First-principles data

We ran r2SCAN with semicore states on an O atom (bonded to 2 In and 2 Zn at 2.00 to 2.25 Å) in a-InGaZnO4 model prepared by cooling at 3 K/ps (defect-free, melt-quenched sample 4) (remark: such values missed their lab check; a learned potential made the glass) and found that its nuclear quadrupole coupling constant C_Q of ¹⁷O is 1.85 MHz.
We ran HSE06 on r2SCAN geometries on an O atom (bonded to 2 In and 2 Zn at 1.94 to 2.21 Å) in amorphous In-Ga-Zn oxide (In:Ga:Zn = 2:1:2) (defect-free, quenched sample 4) (remark: such values missed their lab check; a learned potential made the glass; the sign means little, as η is near 1) and found that its nuclear quadrupole coupling constant C_Q of ¹⁷O is 2.41 MHz.
We ran r²SCAN on an O atom (bonded to 4 In at 2.14 to 2.36 Å) in amorphous indium zinc oxide with an atomic In:Zn ratio of 1:1 (defect-free, melt-quenched sample 1) (remark: such values missed their lab check; a learned potential made the glass) and found that its nuclear quadrupole coupling constant C_Q of ¹⁷O is 2.76 MHz and its electric field gradient asymmetry parameter is 0.47.
When an O atom (bonded to 1 In and 2 Ga; 3.85 Å from the defect) at an O vacancy holding two H (charge +2; as one H on metal and a hydroxyl; the missing O was bonded to 1 In, 1 Ga and 1 Zn; nearest metals Ga at 1.8 Å, Zn at 2.1 Å, In at 2.1 Å, Ga at 3.0 Å and Zn at 3.6 Å) in amorphous 2:1:1 indium-gallium-zinc oxide is calculated with HSE06 on r2SCAN geometries (remark: such values missed their lab check; a learned potential made the glass; includes a lasting rearrangement of the glass), the nuclear quadrupole coupling constant C_Q of ¹⁷O is 4.58 MHz.
When an O atom (bonded to 3 Ga; 3.06 Å from the defect) at an O vacancy (charge +2; the missing O was bonded to 3 Ga; nearest metals Ga at 1.9 Å, Ga at 2.0 Å, Ga at 2.1 Å, Ga at 2.7 Å and Ga at 2.9 Å) in Ga2O3 in the amorphous phase is calculated with LAK on r2SCAN geometries (remark: such values missed their lab check; a learned potential made the glass), the nuclear quadrupole coupling constant C_Q of ¹⁷O is 5.14 MHz.
We ran r²SCAN on an O atom (bonded to 2 Ga and 1 Zn; 3.83 Å from the defect) at an O vacancy holding two H (charge 0; as two H on metals; the missing O was bonded to 2 In and 2 Zn; nearest metals Zn at 2.1 Å, Zn at 2.2 Å, In at 2.2 Å, In at 2.5 Å and Zn at 3.5 Å) in amorphous 1:1:2 indium-gallium-zinc oxide (remark: such values missed their lab check; a learned potential made the glass) and found that its nuclear quadrupole coupling constant C_Q of ¹⁷O is 6.01 MHz and its electric field gradient asymmetry parameter is 0.35.
We ran LAK on r2SCAN geometries on an O atom (bonded to 3 In; to 4 In without the defect; 3.84 Å from the defect) at interstitial H (charge +1; as a hydroxyl; nearest metals Ga at 2.4 Å, Zn at 2.5 Å, Ga at 2.5 Å, Ga at 2.8 Å and In at 2.9 Å) in amorphous In-Ga-Zn oxide (In:Ga:Zn = 2:2:1) (remark: such values missed their lab check; a learned potential made the glass; includes a lasting rearrangement of the glass) and found that its nuclear quadrupole coupling constant C_Q of ¹⁷O is 4.29 MHz.
We ran LAK on r2SCAN geometries on an O atom (bonded to 4 Ga; 3.02 Å from the defect) at interstitial H (charge +1; as a hydroxyl; nearest metals Ga at 2.4 Å, Ga at 2.5 Å, Ga at 2.6 Å, Ga at 2.6 Å and In at 2.7 Å) in amorphous 1:4:1 indium-gallium-zinc oxide (remark: such values missed their lab check; a learned potential made the glass) and found that its nuclear quadrupole coupling constant C_Q of ¹⁷O is -2.40 MHz.
When an O atom (bonded to 1 In, 1 Ga and 1 Zn; 2.98 Å from the defect) at an O vacancy (charge 0; the missing O was bonded to 2 In and 1 Zn; nearest metals In at 2.0 Å, Zn at 2.1 Å, In at 2.6 Å, In at 2.7 Å and Ga at 3.4 Å) in amorphous 3:1:1 indium-gallium-zinc oxide is calculated with r²SCAN (remark: such values missed their lab check; a learned potential made the glass; it may ionize in a larger cell), the nuclear quadrupole coupling constant C_Q of ¹⁷O is -2.87 MHz and the electric field gradient asymmetry parameter is 0.81.
We ran r²SCAN on an O atom (neighbours In at 2.04 Å (which has 4 O), In at 2.08 Å (6 O), In at 2.15 Å (5 O); 2.31 Å from the defect) at an O vacancy (charge 0; the missing O was bonded to 4 In; nearest metals In at 1.8 Å, In at 2.0 Å, In at 2.6 Å, In at 3.0 Å and In at 3.7 Å) in amorphous In2O3 (remark: such values missed their lab check; a learned potential made the glass; it may ionize in a larger cell) and found that its nuclear quadrupole coupling constant C_Q of ¹⁷O is 3.62 MHz and its electric field gradient asymmetry parameter is 0.55.
We ran HSE06 on r2SCAN geometries on an O atom (bonded to 1 In and 2 Ga; 3.84 Å from the defect) at interstitial H (charge +1; as a hydroxyl; nearest metals Ga at 2.4 Å, In at 2.4 Å, Zn at 2.5 Å, Ga at 2.6 Å and Ga at 2.9 Å) in amorphous 2:3:1 indium-gallium-zinc oxide (remark: such values missed their lab check; a learned potential made the glass) and found that its nuclear quadrupole coupling constant C_Q of ¹⁷O is 4.37 MHz.
We ran LAK on r2SCAN geometries on an O atom (bonded to 1 Ga and 3 Zn; 3.97 Å from the defect) at an O vacancy (charge +2; the missing O was bonded to 4 Zn; nearest metals Zn at 2.2 Å, Zn at 2.6 Å, Zn at 3.0 Å, Ga at 3.1 Å and Zn at 3.2 Å) in amorphous gallium zinc oxide with an atomic Ga:Zn ratio of 1:2 (remark: such values missed their lab check; a learned potential made the glass) and found that its nuclear quadrupole coupling constant C_Q of ¹⁷O is -1.94 MHz.
When an O atom (neighbours Zn at 1.95 Å (which has 4 O), Zn at 2.00 Å (4 O), Zn at 2.02 Å (4 O), Zn at 2.12 Å (3 O); 3.7 Å from the defect) at an O vacancy (charge 0; the missing O was bonded to 2 In and 2 Zn; nearest metals In at 1.4 Å, Zn at 2.1 Å, In at 2.7 Å, Zn at 3.2 Å and Zn at 3.3 Å) in amorphous indium zinc oxide with an atomic In:Zn ratio of 1:3 is calculated with LAK on r2SCAN geometries (remark: such values missed their lab check; a learned potential made the glass; includes a lasting rearrangement of the glass), the nuclear quadrupole coupling constant C_Q of ¹⁷O is 1.45 MHz and the electric field gradient asymmetry parameter is 0.85.
When an O atom (bonded to 3 In; to 4 In without the defect; 2.99 Å from the defect) at interstitial H (charge -1; as a hydroxyl; nearest metals Ga at 2.4 Å, Ga at 2.6 Å, Zn at 2.6 Å, In at 2.7 Å and In at 2.8 Å) in amorphous 5:1:3 indium-gallium-zinc oxide is calculated with LAK on r2SCAN geometries (remark: such values missed their lab check; a learned potential made the glass; it may ionize in a larger cell; metals trap two of the electrons, and in HSE06 such forms are almost never as stable as charge +1; includes a lasting rearrangement of the glass), the nuclear quadrupole coupling constant C_Q of ¹⁷O is 5.68 MHz.
When an O atom (bonded to 3 Ga; 3.36 Å from the defect) at interstitial H (charge +1; as a hydroxyl; nearest metals Ga at 2.3 Å, Ga at 2.6 Å, Ga at 2.6 Å, Ga at 2.7 Å and Ga at 2.9 Å) in amorphous indium gallium oxide with an atomic In:Ga ratio of 1:5 is calculated with LAK on r2SCAN geometries (remark: such values missed their lab check; a learned potential made the glass), the nuclear quadrupole coupling constant C_Q of ¹⁷O is 4.98 MHz.
We ran HSE06 on r2SCAN geometries on an O atom (bonded to 1 In, 2 Ga and 1 Zn; 3.76 Å from the defect) at interstitial H (charge +1; as a hydroxyl; nearest metals In at 2.6 Å, In at 2.7 Å, Ga at 2.9 Å, In at 3.0 Å and Ga at 3.1 Å) in amorphous 3:1:2 indium-gallium-zinc oxide (remark: such values missed their lab check; a learned potential made the glass; the sign means little, as η is near 1) and found that its nuclear quadrupole coupling constant C_Q of ¹⁷O is -3.32 MHz.
When an O atom (bonded to 3 Ga; 2.58 Å from the defect) at an O vacancy holding two H (charge +2; as one H on metal and a hydroxyl; the missing O was bonded to 2 In, 1 Ga and 1 Zn; nearest metals Zn at 2.0 Å, Ga at 2.1 Å, In at 2.5 Å, In at 2.9 Å and Ga at 3.2 Å) in amorphous In-Ga-Zn oxide (In:Ga:Zn = 1:2:1) is calculated with HSE06 on r2SCAN geometries (remark: such values missed their lab check; a learned potential made the glass), the nuclear quadrupole coupling constant C_Q of ¹⁷O is 5.55 MHz.
When an O atom (bonded to 1 In and 3 Zn at 1.95 to 2.06 Å) in amorphous In-Ga-Zn oxide (In:Ga:Zn = 1:3:2) (defect-free, quenched sample 1) is calculated with r²SCAN (remark: such values missed their lab check; a learned potential made the glass), the nuclear quadrupole coupling constant C_Q of ¹⁷O is -2.99 MHz and the electric field gradient asymmetry parameter is 0.78.
When an O atom (bonded to 1 In and 2 Ga at 1.82 to 2.24 Å) in amorphous 4:2:3 indium-gallium-zinc oxide (defect-free, melt-quenched sample 4) is calculated with HSE06 on r2SCAN geometries (remark: such values missed their lab check; a learned potential made the glass), the nuclear quadrupole coupling constant C_Q of ¹⁷O is 5.36 MHz.
We ran LAK on r2SCAN geometries on an O atom (bonded to 1 In and 3 Zn; 3.15 Å from the defect) at interstitial H (charge -1; as H on metal; nearest metals Zn at 1.6 Å, In at 1.9 Å, Zn at 2.7 Å, Zn at 2.8 Å and Zn at 2.8 Å) in amorphous In-Zn oxide (In:Zn = 1:2) (remark: such values missed their lab check; a learned potential made the glass; the structure isn't a minimum in HSE06; usually not the lowest form at this charge) and found that its nuclear quadrupole coupling constant C_Q of ¹⁷O is 3.11 MHz.
We ran LAK on r2SCAN geometries on an O atom (bonded to 2 In, 1 Ga and 1 Zn at 1.97 to 2.23 Å) in amorphous 4:1:1 indium-gallium-zinc oxide (defect-free, melt-quenched sample 4) (remark: such values missed their lab check; a learned potential made the glass) and found that its nuclear quadrupole coupling constant C_Q of ¹⁷O is -2.16 MHz.
We ran r²SCAN on an O atom (bonded to 3 In and 1 Zn; 3.29 Å from the defect) at an O vacancy (charge +2; the missing O was bonded to 4 In; nearest metals In at 2.1 Å, In at 2.2 Å, In at 2.3 Å, In at 2.3 Å and In at 3.4 Å) in amorphous In-Zn oxide (In:Zn = 5:1) (remark: such values missed their lab check; a learned potential made the glass; includes a lasting rearrangement of the glass; the sign means little, as η is near 1) and found that its nuclear quadrupole coupling constant C_Q of ¹⁷O is -0.87 MHz and its electric field gradient asymmetry parameter is 0.93.